First-principles data

r2SCAN meta-GGA gives interstitial O in TaN (P-62m) (most stable site, O next to 4 Ta and 6 N) a d_min(O-Ta) of 2.03 Å, a d_min(O-N) of 2.38 Å and a separation of the oxygen atom from the closest ideal O-neighboring tantalum lattice site of 1.96 Å.